Calculations on beta2-Na2ThF6 with r2SCAN yield a calculated minimum direct band gap of 7.40 eV.
With r2SCAN, we obtain for Heusler LaAu2In (Fm-3m, No. 225) a density of 11.52 g/cc, a decomposition energy (negative if stable) of 21 meV atom⁻¹, a cohesive energy Ec of 4.06 eV per atom and a total density of states (TDOS) at EF of 0.44 per eV per atom.
With PBEsol, we obtain for the Nb-Ru-Zn compound NbRu2Zn (Fm-3m, No. 225) an ω_log of 17.7 meV, a clean-limit London penetration depth of 49 nm, a superconducting coherence length in the clean limit of 355 nm, a superconducting gap variation over the Fermi surface of 76 % and an electron–phonon coupling constant times mean square phonon energy of 187 meV².
With r2SCAN, we obtain for PbTa2V2O11 (Cm) a volume per atom of 15.0 Å^3/atom.
Calculations on SiSbH (Cmc2_1, No. 36) with r²SCAN+rVV10 yield a conduction-band effective mass of 0.30 mₑ.
Calculations on RbPd5BiS2 (rubidium palladium bismuth sulfide) (P4/mmm, No. 123) with r²SCAN+rVV10 yield a total magnetic moment per atom of 0.00 μB per atom.
With r²SCAN+D4, we obtain for AuAlTe2 (gold aluminum telluride) (Ibam, No. 72) a density of 6.68 g/cc and a decomposition energy (negative if stable) of -3 meV atom⁻¹.
Calculations on PdPS (P2_13, No. 198) with r2SCAN yield a width of the hyperbolic energy window of 0.00 eV, a metric chroma (C*) of 11, a L* colour parameter of 67, a color coordinate a* of 2, a CIELAB yellow-blue coordinate b* of -11 and a smallest principal plasma frequency ħω_p of 2.89 eV.
With r2SCAN, we obtain for PaO(IO4) (Pna2_1, No. 33) an ε∞ of 5.34, a lowest zone-center optical phonon frequency of 38 cm-1, a highest Γ-point phonon frequency including LO–TO splitting of 803 cm-1, a mean polar phonon frequency of 115 cm-1 and a lattice contribution to the static permittivity of 34.8.
Calculations on PtP2H2 (Pbca, No. 61) with r²SCAN+rVV10 yield a total magnetic moment per atom of 0.00 μB per atom.
With optB86b-vdW, we obtain for Sn2Sb2Po5 (P-3m1, No. 164) a calculated bandgap energy of 0.00 eV.
With r²SCAN, of the electrons alone, at long wavelengths, we obtain for cubic K2LiAlF6 a n_max − n_min of 0.000 and a refractive index of 1.429. As measured, K2LiAlF6 (phase not stated) has a refractive index of 1.39 (single crystal, at 589 nm, along c).